- RuCaSr₂Se₆ [I4/m, tetragonal]: SevenNet-0 (machine-learned potential) softest optical mode frequency at q = 0 (negative if unstable) 20.96 1/cm
- AgPdY₂ [P4/mmm, tetragonal], +1% biaxial strain in the (110) plane: HSE06 hybrid DFT softest optical mode frequency at q = 0 (negative if unstable) 75.82 1/cm